First-principles data

VNbO4 (space group I41md), (110) face, 9.4 Å film by WC → work function φ 5.1 eV
MoB2, (11-20) film, about 11 Å thick, with Cr for the outermost Mo by rev-vdW-DF2 → work function φ 5.7 eV
Ga3Te2Se, Sb atom occupying a Te lattice site (Sb(Te)) (site 4 of 4) in a sheet, 12.5% Sb by DFT-LDA → work function φ 5.2 eV
AgCu, (001)-oriented film, about 9 Å thick, with Ir for the outermost Ag by DFT-LDA → work function φ 5.4 eV
W6Mo (space group C2/m), (110) face, 4.3 Å film by GGA-PBEsol → work function φ 4.6 eV
Sr, (10-10)-oriented film, about 11 Å thick, with Mg for the outermost Sr by r²SCAN → work function φ 2.9 eV
RuGe (space group Pm-3m), (110) face, 17.2 Å film by r²SCAN → work function φ 4.8 eV
Fe3Co2Pt (space group P4/mmm), (110) face, 5.9 Å film by GGA-PBE → work function φ 4.9 eV
β-brass (CuZn), (110) face, 10.5 Å film by GGA-PBE → work function φ 4.7 eV
BiCuSeO (space group P4/nmm), (100) face, 5.9 Å film by HSEsol (remark: doubtful: the step to a band edge, which was taken from another method's bands, may not hold here) → work function φ 4.4 eV
β-SrSi2 (space group I41/amd), (110) face, 6.3 Å film by GGA-PBE → work function φ 3.3 eV
AlWMo (space group I4mm), (100) face, 8.1 Å film by GGA-PBEsol → work function φ 4.2 eV
PtNiGe2 (space group P21/m), (010) face, 3.6 Å film by DFT-LDA → work function φ 5.0 eV
Pb3Sn, (0001)-oriented film, about 11 Å thick by GGA-PBEsol → work function φ 4.0 eV
Ta3NbC2S4, 2D slab by GGA-PBEsol (remark: doubtful) → work function φ 5.5 eV
gray As (space group R-3m), (11-20) face, 5.7 Å film by GGA-PBEsol → work function φ 4.8 eV [measured: As (R-3m): work function 3.75 eV (photoelectric)]
orthorhombic OsB2 (space group Pmmn), (100) surface, 5.8 Å film by GGA-PBE → work function φ 5.1 eV
HfTiSi2 (space group Pmn21), (100) face, 3.7 Å film by optB88-vdW → work function φ 4.3 eV
CoTe2 (space group P-3m1), 2D slab, 2 layers by rev-vdW-DF2 → work function φ 5.0 eV
α2-Ti3Al, (0001) face, 4.6 Å film by HSE → work function φ 4.2 eV
FeB-type HfSi, (010) face, 5.6 Å film by GGA-PBEsol → work function φ 3.9 eV
NbMo (space group Pm-3m), (110) face, 6.8 Å film by RPBE → work function φ 4.1 eV
Al3In (space group I4/mmm), (100) face, 10.5 Å film by GGA-PBE → work function φ 4.2 eV
gamma-MoC (space group P-6m2), (11-20) face, 8.7 Å film by AM05 → work function φ 4.2 eV [measured: MoC (phase not stated): work function 3.8 eV]
YTe3 (space group Cmcm), 2D slab, 2 layers by rev-vdW-DF2 → work function φ 4.9 eV
Fe2Co4Ni, (100)-oriented film, about 10 Å thick (on the ordered crystal's own axes), with Pt for the outermost Co by GGA-PBEsol → work function φ 5.2 eV
AuCdSn2, (10-10) film, about 12 Å thick (on the ordered crystal's own axes), with Sb for the outermost Sn by GGA-PBE → work function φ 4.4 eV
FePtGa2 (space group P4/mmm), (110) face, 6.3 Å film by GGA-PBEsol (remark: doubtful) → work function φ 5.0 eV
WMoSi4 (space group Cmmm), (100) surface, 9.1 Å film by GGA-PBEsol → work function φ 4.4 eV
Ti2O, (10-10) film, about 10 Å thick, with Ag for the outermost Ti by PBEsol+U → work function φ 3.7 eV
Bi2Pd (space group I4/mmm), 2D slab, 2 layers by vdW-DF-cx → work function φ 3.8 eV
YVAl6 (space group I4mm), (100) surface, 10.0 Å film by DFT-LDA → work function φ 4.2 eV